Calculated properties

r2SCAN + a Boltzmann size-effect model gives Pd3Be (space group No. 63) ((110) single crystal, in-plane transport perpendicular to [1-10], fully diffuse surface scattering (p = 0)) (remark: not checked against measurements; its bulk resistivity comes from a calculation that missed its lab check) a square-wire resistivity at 295 K (5 nm wide) of 38.1 μΩ cm, a square-wire resistivity at 295 K (10 nm wide) of 23.3 μΩ cm and a square-wire resistivity at 295 K (20 nm wide) of 15.5 μΩ cm.
r2SCAN+rVV10 gives the reaction O-Sn(tBu)(NMe2)2* + H2O → O-Sn(tBu)(NMe2)(OH)* + HNMe2 (co-reactant's ligand exchange; following O-H* + Sn(tBu)(NMe2)3 → O-Sn(tBu)(NMe2)2* + HNMe2; the grafted Sn is bonded to one O of the surface) on hydroxylated rutile SnO2(110) at terminal and bridging OH coverages of 4.7 and 4.7 per nm² (1.29 nm² surface cell) (remark: this method missed its lab check on barriers; a lower path may exist; other bonds change too; sensitive to the slab's thickness) a reverse barrier (from the adsorbed products) of 0.63 eV and an overall barrier (largest rise from any state to a later one, desorption included) of 0.59 eV.
PBEsol predicts that Si impurity at the Sigma 11 (332) symmetric tilt boundary about [1-10] in fcc Cu (solute coverage of one atom per 1.20 nm²) (remark: only its sign in r2SCAN was checked against measurements) has a Rice-Wang change in the work of separation per solute atom (negative if embrittling) (solute at its most stable site on either fracture surface) of -0.19 eV.
HISS predicts that interstitial H near the interface of Al2O3 on In0.5Ga0.5As(110) (0.3 Å into the amorphous Al2O3 from interface 2, the lower (110) face of In0.5Ga0.5As against Al2O3, bonded to 1 As at charge +1, bonded to 1 Al + 1 Ga at charge -1, Fermi level at the VBM of In0.5Ga0.5As, against H2 molecules) (remark: one site in one model; includes a wider rearrangement of the stack; not checked against measurements) has a formation energy (charge -1) of 0.81 eV.
HISS gives C on O's site in MgO (space group Fm-3m) (net spin 1 μB at charge +3 and 2 μB at charge +2, in a metastable form at charge +2) (remark: it has rearranged away from the named sites; one charge is never the lowest (negative U); such values missed their lab check) an emission width at 0 K (electron capture at charge +3) of 0.64 eV and an emission width at 0 K (hole capture at charge +2) of 0.66 eV.
optB86b-vdW predicts that a bilayer of GaSe-type GaInS2 (S-Ga-In-S from the bottom) on GaSe in AbbA CbbC stacking (sites lettered from the bottom, anions in capitals, strained to a common lattice) (remark: not checked against measurements) has a valence band maximum relative to the vacuum above of -6.150 eV and a conduction band minimum relative to the vacuum above of -4.870 eV.
PW6B95-D3(BJ)//ωB97X-D3(BJ) gives the reactant complex of the gas-phase abstraction Rh(MeCp)(chd) + Br → Rh(cyclo[C(CH2)CHCHCHCH])(chd) + HBr (doublet; chd: 1,3-cyclohexadiene) (remark: not checked against measurements) an enthalpy at 298 K relative to the separated reactants of -107.4 kJ/mol.
TASK on r2SCAN geometries predicts that Sb-doped MgZnO2 (Pmc2₁) with 3.12% of the Zn sites replaced by Sb (6.6×10²⁰ cm⁻³) (ordered alloy, neutral dopants (periodic supercell), pristine r2SCAN lattice, site symmetry Cs, spin-orbit coupling excluded) (remark: not checked against measurements; another form is close in energy, and other methods may prefer it) has a computed mean energy of the Sb s level in the gap (above the valence band edge) of 1.37 eV, a computed bottom of the Sb s level in the gap (above the valence band edge) of 1.31 eV, a computed top of the Sb s level in the gap (above the valence band edge) of 1.39 eV, a filling of the Sb s level in the gap of 100 % and a share on Sb of the Sb s level in the gap of 30 %.
r²SCAN gives SiC (carborundum) (space group No. 216) (under equibiaxial tensile strain in the (100) plane, relaxed along the normal) a strain energy (at 24% biaxial strain) of 1099.6 meV/atom, a strain energy (at 26% biaxial strain) of 1241.7 meV/atom, a strain energy (at 28% biaxial strain) of 1384.5 meV/atom, a strain energy (at 30% biaxial strain) of 1525.7 meV/atom and a strain energy (at 32% biaxial strain) of 1647.8 meV/atom.
G0W0@r2SCAN + r2SCAN relaxation energies gives an Au interstitial defect in B4C (tetraboron carbide) (space group No. 8) (remark: a lower state may be missing; spin-orbit coupling matters here, and is left out; less sure for a partly filled d or f shell; a charge may not be stable; an unsure finite-size correction; the host's gap may be too narrow; not converged with the cell's size; not checked against measurements) a transition level above valence band (+2/+1) of -0.15 eV.
r2SCAN+rVV10//rev-vdW-DF2 predicts that the reaction Si3H8* → SiH3SiHSiH3* + H* on Si-terminated Mo3Si(110) precovered with 8.9 Si per nm² (1.35 nm² cell) (remark: not checked against measurements) has a reaction energy (each species adsorbed separately) of -1.29 eV.
r²SCAN gives an Y substitutional on Hf next to an Al substitutional on Zr in ordered Hf0.5Zr0.5O2 (space group No. 7) (polar orthorhombic phase, Hf and Zr in alternate (001) planes, charge 0, atom: O with 1 O at 1.51 Å, 1 Al at 2.08 Å, 1 Zr at 2.18 Å and 1 Y at 2.39 Å, 2.1 Å from the defect) a Bader charge of O (ground state) of -0.82 e and a change in the Bader charge of O (from the perfect crystal) of 0.50 e.
r²SCAN gives a Zn atom (bonded to 4 O; 3.59 Å from the defect) at interstitial H (charge +1; as a hydroxyl; nearest metals Ga at 2.4 Å, Zn at 2.6 Å, Ga at 2.7 Å, Ga at 2.9 Å and Zn at 3.0 Å) in amorphous 1:3:2 indium-gallium-zinc oxide (remark: such values missed their lab check; a learned potential made the glass) a quadrupole coupling C_Q of ⁶⁷Zn of -23.1 MHz and a field-gradient asymmetry η of 0.29.
r2SCAN on PBEsol geometries predicts that Mg randomly substituted for Ta in Ta (tantalum metal) (space group No. 229) (defect-to-lattice-site ratio 12.0:100) has a rough share of the projected density of states at the Fermi level (on Ta) of 100 % and a rough share of the projected density of states at the Fermi level (on Mg) of 0.0 %.
r2SCAN on HSE06 geometries predicts that a Mg substitutional on Zr next to a Ge substitutional on Zr in monoclinic zirconium oxide (charge -1, spin 1/2, about C1 symmetry, nucleus: Zr with 7 O at 2.04 to 2.29 Å, 6.69 Å from the atom with the most spin) (remark: this charge is never the stable one) has a quadrupole coupling eQVzz/h of ⁹¹Zr of -24.2 MHz and a net spin on the atom (in its Voronoi cell) of 0.001 electrons.
DD-PBE0 on HSE06 geometries gives a Ti substitutional on Hf next to a Sn substitutional on Hf in m-hafnium dioxide (charge -1, spin 1/2, about C1 symmetry, nucleus: O with 3 Hf at 2.12 to 2.21 Å and 1 Ti at 2.19 Å, 2.19 Å from the atom with the most spin) an isotropic ¹⁷O hyperfine coupling a of 2.34 MHz, an axial ¹⁷O hyperfine coupling b (A∥ = a + 2b) of -1.88 MHz, a quadrupole coupling eQVzz/h of ¹⁷O of -0.63 MHz and a net spin on the atom (in its Voronoi cell) of 0.015 electrons.
r²SCAN gives an additional C atom in a-Ta50N32O18 (single amorphous cell, rate-limiting saddle of the minimum-barrier percolation path, nearby Ta at 2.02, 2.03, 2.16 and 2.20 Å, without ZPE correction) (remark: not checked against measurements; a cell of the glass isn't fully settled; the settled glass's own saddles weren't calculated, which makes the barrier unsure; a most stable site has a host atom moved to another place, and a lower one may have been missed; for H in metallic glasses such barriers are mostly above the measured ones; a learned potential made the glass) an activation energy of diffusion of 3.20 eV.
r2SCAN with semicore states gives an In atom (bonded to 6 O at 2.12 to 2.31 Å) in amorphous 2:1:3 indium-gallium-zinc oxide (melt-quench model no. 4, without defects) (remark: such values missed their lab check, which had only other elements; a learned potential made the glass; the sign means little, as η is near 1) a quadrupole coupling C_Q of ¹¹⁵In of 188 MHz.
r²SCAN predicts that Fe hopping between interstitial positions in Ti2AlC (space group No. 194) has a magnetic moment of Fe (at the transition state) of 2.51 μB, a relaxation volume (at the transition state) of 9.0 Å³, a shortest Fe-Al distance (at the transition state) of 2.27 Å and a shortest Fe-Ti distance (at the transition state) of 2.51 Å.
r2SCAN+rVV10 with PBEsol's Born charges and ε∞ predicts that rutile TiO2 with 1 Y for Ti and 1 Cl for O in 16 formula units (lowest arrangement found, stress-free, space group Cm, the ideal rutile cell's axes a ≤ b, single domain at 0 K and fixed strain) (remark: this method missed its lab check; the rutile cell can't hold a distortion that may lower it; a very soft mode makes the permittivity uncertain along one axis; the cell is polar, so this may be a frozen ferroelectric's response; undoped rutile TiO2 comes out much too soft) has a mean static permittivity of 122, a static permittivity along a of 120, a static permittivity along b of 120 and a static permittivity along c of 126.
LAK on r2SCAN geometries gives an O atom (bonded to 1 In and 2 Ga; to 2 In and 2 Ga without the defect; 3.20 Å from the defect) at an O vacancy holding two H (charge 0; as two H on metals; the missing O was bonded to 2 In and 1 Ga; nearest metals Ga at 1.9 Å, Ga at 2.7 Å, In at 2.9 Å, Ga at 3.2 Å and In at 3.3 Å) in amorphous indium gallium oxide with an atomic In:Ga ratio of 1:2 (remark: such values missed their lab check; a learned potential made the glass) a quadrupole coupling C_Q of ¹⁷O of 3.88 MHz.
PBEsol ΔSCF on r2SCAN+rVV10 geometries predicts that a surface Ta atom (bonded to 5 N, and to 2 N of the adsorbate; 0.5 Å below the adsorbate-free surface's top heavy atom) beside intact adsorbed N2 on clean, distorted cubic TaN(100) surface (coverage = 0.65/nm2) (remark: its lab check passed, but had no case like this; the thin slab distorts; the surface is metastable, as it has a lower form; the slab is probably too thin, so it may be 0.4 eV off) has a core-level Ta 4f7/2 binding-energy shift (relative to the substrate's own line) of -0.08 eV.
r2SCAN ΔSCF on HSE06 geometries gives an Al atom (bonded to 4 O at 1.77 to 1.88 Å; 2.0 Å from the defect's centre; 2.8 Å into the amorphous Al2O3 from the interface at the Ga face (0001) of Al0.25Ga0.75N) at an O vacancy (charge +1; spin moment 1 μB; 3.0 Å into the amorphous Al2O3 from the interface at the Ga face (0001) of Al0.25Ga0.75N) in a stack of Al2O3 on Al0.25Ga0.75N(0001) (remark: atoms' shifts narrowly missed their lab check; one small model of the interface; the glass has partly ordered; the mean of any spin-split line; the frozen core made Al's shifts 12% off in test molecules) a core-level Al 2p binding-energy shift (relative to the same atom without the defect) of 0.08 eV.
HSE06 predicts that an adatom of Pd on free-standing monolayer 1T-PtS2 (remark: a hybrid suits the metal reservoir poorly; not checked against measurements) has a formation energy when neutral (from fcc Pd) of 1.25 eV.
r²SCAN predicts that wurtzite AlN with Zn on 16.7% of the cation sites and Si on 16.7% of the cation sites ((0001) film at +1% biaxial strain, one quasi-random Al32Zn8Si8N48 cell, uniform polarization reversal through the layered hexagonal structure) (remark: not checked against measurements) has a switching barrier of 449.5 meV per formula unit, an energy of the reversed state relative to the start, with the dopants left in place of 0.0 meV per formula unit and a spontaneous polarization (half the charge switched along c) of 133.5 μC/cm².
r²SCAN gives H diffusion along the coincidence interface of Ru(0001) with TiN(001) (matched at 16:11 surface cells, rotated by 4.3°, TiN strained by 3.1% and -0.2%) (remark: this method missed its lab check; an idealized interface) an energy of the substitutional H above the most stable state of H there of 0.11 eV and an energy of the interstitial H above the most stable state of H there of 0.00 eV.
r²SCAN gives K diffusing by the vacancy mechanism in Al3Sc (scandium trialuminide) (space group No. 221) (substituting for Al, as a complex with a vacant Al site) (remark: not checked against measurements; activation energies built on it missed their lab check) a migration barrier (in all three dimensions) of 1.92 eV and a top of the highest hop in which the guest moves (above the lowest guest-vacancy pair) of 1.92 eV.
BEEF-vdW + harmonic transition-state theory on rescaled rev-vdW-DF2 geometries and vibrations gives F diffusion into the Al-terminated NiAl(100) surface (1.5 F/nm², most stable surface site → most stable subsurface site within the top 2.15 Å) (remark: not checked against measurements) a log10 of the rate constant in s⁻¹ (200 °C) of -37.8, a log10 of the rate constant in s⁻¹ (300 °C) of -29.1 and a log10 of the rate constant in s⁻¹ (400 °C) of -23.0.
r²SCAN predicts that an O atom (bonded to 3 Ga and 1 Zn; 3.23 Å from the defect) at an O vacancy (charge 0; the missing O was bonded to 2 Ga and 1 Zn; nearest metals Ga at 1.5 Å, Ga at 1.5 Å, Zn at 2.3 Å, Ga at 2.9 Å and Ga at 3.3 Å) in amorphous Ga-Zn oxide (Ga:Zn = 2:1) (remark: such values missed their lab check; a learned potential made the glass) has a quadrupole coupling C_Q of ¹⁷O of 3.52 MHz and a field-gradient asymmetry η of 0.31.
r2SCAN-D4/SMD//B3LYP-D4 gives the aqueous cleavage of the Si-Si bond of SiH3-SiH3 (a cluster model of silicon) by HF2⁻ (4 further explicit waters, etchant at 1 mol/L, an alternative to the lowest path found, associative path) (remark: this method missed its lab check) a Gibbs energy barrier at 25 °C (largest rise from the reactants or any minimum reached first) of 91.3 kJ/mol.
RPBE//rev-vdW-DF2 gives the reaction SiH3CH3* → CH3* + SiH3* on Si-terminated tetragonal MoSi2(112) precovered with 16.9 F per nm² (1.24 nm² cell) (remark: the layer has a lower arrangement that the search missed; the surface itself rearranges; the layer rearranges into a higher form than its reference, and a lower one may exist; may include a further rebuilding of the surface) an energy of the transition state relative to the gas-phase reactant of 4.55 eV.
r²SCAN predicts that S-doped Au Σ5 (310)[001] symmetric tilt grain boundary (fcc) (most open Au substitutional site, solute coverage 1/0.54 nm⁻²) (remark: this method missed its lab check) has a segregation energy from a substitutional site in bulk Au (negative if bound) of -0.58 eV.